DFT results

We ran DFT-PBE on cubic BaF$_{2}$ in No. 225 (at 2.5 GPa) and found that its m$_{e}$* is 0.48 mₑ.
We ran DFT-PBEsol on zinc-blende BeS and found that its m$_{e}$* is 0.36 mₑ.
When B$_{2}$PSb in No. 160 (+3% uniaxial strain along [0001], other dimensions held) is calculated with PBE+D3 (remark: doubtful: the gap is so narrow that the bands may be inverted), the m$_{e}$* is 0.33 mₑ.
When ordered SrTe$_{0.25}$S$_{0.75}$ in No. 221 is calculated with PBE+D3(BJ), the m$_{e}$* is 0.37 mₑ.
When zinc-blende BP in No. 216 (+3.38% shear strain between [110] and [001]) is calculated with PBE+D4, the m$_{e}$* is 0.33 mₑ. Measurements on unstrained BP (zincblende, F-43m) find an electron mass of 0.67 m_e (300 K).
We ran DFT (LDA) on ordered Na$_{1.75}$Li$_{0.25}$Se in No. 215 and found that its m$_{e}$* is 0.23 mₑ.
When HfSiO4 in I41/amd (at 6 GPa) is calculated with DFT-PBEsol (remark: doubtful), the m$_{e}$* is 1.62 mₑ.
When Rb3KI4 in Pm-3m is calculated with DFT-PBE, the m$_{e}$* is 0.35 mₑ.
We ran LDA (VWN) on GaAl2N3 in P3m1 (remark: doubtful) and found that its m$_{e}$* is 0.26 mₑ.
We ran revTPSS on 3C-SiC in F-43m (-2.4% biaxial strain in the (001) plane) and found that its m$_{e}$* is 0.28 mₑ. When unstrained SiC (zincblende, F-43m) is measured, the electron mass is 0.31 m_e.
When GaAlN2 in R3m (+1.6% biaxial strain in the (0001) plane) is calculated with rev-vdW-DF2, the m$_{e}$* is 0.21 mₑ.
We ran DFT-PBEsol on Na3Li5O4 in P-43m and found that its m$_{e}$* is 0.49 mₑ.
When InAlPAs in No. 25 (-1% biaxial strain in the (001) plane) is calculated with RPBE, the m$_{e}$* is 0.09 mₑ.
We ran WC on InCl in No. 225 and found that its m$_{e}$* is 0.25 mₑ.
We ran AM05+SOC on cubic CdTe (-0.5% biaxial strain in the (110) plane) and found that its m$_{e}$* is 0.05 mₑ. As measured, unstrained CdTe (zincblende, F-43m) has an electron mass of 0.11 m_e (300 K).
We ran DFT-PBEsol on TiOS in No. 198 and found that its m$_{e}$* is 1.07 mₑ.
When SnSi5 in I-4m2 is calculated with DFT (LDA) (remark: doubtful: the gap is so narrow that the bands may be inverted), the m$_{e}$* is 0.27 mₑ.
We ran GLLB-SC on K3BrO in Pm-3m (on the lattice of K3AuO) and found that its m$_{e}$* is 0.48 mₑ.
We ran DFT (LDA) on ordered In$_{0.5}$Al$_{0.5}$Sb in No. 115 and found that its m$_{e}$* is 0.03 mₑ.
We ran WC on zinc-blende AlP in F-43m and found that its m$_{e}$* is 0.31 mₑ.
When Ga3AlAs4 in I-42m is calculated with DFT (LDA), the m$_{e}$* is 0.05 mₑ.
We ran PBE+D3(BJ) on B$_{3}$PN$_{2}$ in No. 44 and found that its m$_{e}$* is 0.31 mₑ.
We ran DFT-PBEsol on AlBN$_{2}$ in No. 115 and found that its m$_{e}$* is 0.43 mₑ.
We ran DFT-PBEsol on 2H-AlN (+2% biaxial strain in the (0001) plane) and found that its m$_{e}$* is 0.29 mₑ.
When Al2AsSb in P-4m2 (+1.5% biaxial strain in the (001) plane) is calculated with PBE+D3(BJ), the m$_{e}$* is 0.13 mₑ.
We ran r2SCAN+D3(BJ) on GaB$_{3}$P$_{4}$ in No. 215 and found that its m$_{e}$* is 0.26 mₑ.
When Cs$_{2}$AgSbCl$_{6}$ double perovskite in No. 225 is calculated with DFT-PBEsol, the m$_{e}$* is 0.35 mₑ.
We ran MS2 on Li3Sb in Fm-3m (-0.8% biaxial strain in the (001) plane) and found that its m$_{e}$* is 0.36 mₑ.
When wurtzite BN is calculated with GFN1-xTB (tight binding) (remark: doubtful), the m$_{e}$* is 1.34 mₑ.
We ran DFT-PBEsol on B6Sb5As in Cm (remark: doubtful) and found that its m$_{e}$* is 0.30 mₑ.
We ran DFT-PBEsol on ordered In$_{0.5}$Al$_{0.5}$N in No. 166 (+2.25% shear strain between [1-100] and [0001]) (remark: doubtful) and found that its m$_{e}$* is 0.32 mₑ.
When otavite (CdCO$_{3}$) in No. 167 is calculated with DFT-PBE, the m$_{e}$* is 0.56 mₑ.